First-principles data

1. IrZn₈ (I4/mmm, #139): r2SCAN lightness (L*) 85, a* value 4, b* value 7, CIELAB chroma 8
2. Ti3Nb (I4/mmm): r2SCAN lightness (L*) 79, a* value 1, b* value 3, CIELAB chroma 3
3. Sr₅Al₉ (R3̄m, #166): r2SCAN lightness (L*) 79, a* value -1, b* value -3, CIELAB chroma 3
4. Rh₄Si₃As (Pm, #6): r2SCAN lightness (L*) 75, a* value -1, b* value -1, CIELAB chroma 1
5. ScRu₂Ga (P4/mmm, #123): r2SCAN lightness (L*) 65, a* value 8, b* value -8, CIELAB chroma 11
6. La2Ga3Sn3 (Pmmm): r2SCAN lightness (L*) 88, a* value 0.00, b* value 4, CIELAB chroma 4
7. CaPtSi (P2₁/c, #14): r2SCAN lightness (L*) 76, a* value 3, b* value 2, CIELAB chroma 3
8. NbCo₂Ru (P4/mmm, #123): r2SCAN lightness (L*) 83, a* value 0.00, b* value 1, CIELAB chroma 1
9. Y₂ScRu₃ (Cmmm, #65): r2SCAN lightness (L*) 71, a* value -2, b* value 7, CIELAB chroma 7
10. YTiGe₄ (Amm2, #38): r2SCAN lightness (L*) 78, a* value -1, b* value 0.00, CIELAB chroma 1
11. CoNiSb₄ (P2/m, #10): r2SCAN lightness (L*) 81, a* value 0.00, b* value 1, CIELAB chroma 1
12. Ti₃NiRu₂ (P4/mmm, #123): r2SCAN lightness (L*) 78, a* value 2, b* value -1, CIELAB chroma 2
13. CaAu₂Zn₃ (P6/mmm, #191): r2SCAN lightness (L*) 87, a* value 1, b* value 10, CIELAB chroma 10
14. Ca₃MgGa₂ (P4/mmm, #123): r2SCAN lightness (L*) 84, a* value -3, b* value 5, CIELAB chroma 5
15. CaPd (Cmcm, #63): r2SCAN lightness (L*) 77, a* value 4, b* value 6, CIELAB chroma 8
16. Ta₄Zn₃ (P6/mmm, #191): r2SCAN lightness (L*) 80, a* value -2, b* value 0.00, CIELAB chroma 2
17. Zr2Be2Zn (Cmmm): r2SCAN lightness (L*) 78, a* value 4, b* value 2, CIELAB chroma 4
18. Ti₂NiIr₉ (P4/mmm, #123): r2SCAN lightness (L*) 84, a* value -2, b* value -1, CIELAB chroma 2
19. YAu₂Zn₉ (I4₁/amd, #141): r2SCAN lightness (L*) 84, a* value 1, b* value 0.00, CIELAB chroma 1
20. KCd₂Zn₂P₃ (R3̄m, #166): r2SCAN lightness (L*) 63, a* value 0.00, b* value -5, CIELAB chroma 5
21. Sc3PtIn3Ge2 (P-62m): r2SCAN lightness (L*) 77, a* value 3, b* value -1, CIELAB chroma 3
22. YAgSn (P63mc): r2SCAN lightness (L*) 79, a* value 0.00, b* value 8, CIELAB chroma 8
23. Pd4Cu3As (I4/mmm): r2SCAN lightness (L*) 83, a* value -2, b* value 9, CIELAB chroma 9
24. Ta₂NbFe₃ (P4/mmm, #123): r2SCAN lightness (L*) 78, a* value 1, b* value -1, CIELAB chroma 1